According to DFT-PBEsol, migration of the antimony interstitial in 3C-GaP (path: the lowest for long-range travel, charge -1) (remark: a rival form or path lies close; not checked against measurements) has a lowest principal component of the activation elastic dipole tensor, transition state minus the orientation average of the ground state (positive if the crystal expands) of -10.5 eV, a middle principal value of the elastic dipole difference between the transition state and the orientational average of the ground state, positive for expansion of 1.9 eV and a highest principal value of the activation elastic dipole tensor (saddle point minus orientation-averaged ground state, positive for expansion) of 5.0 eV.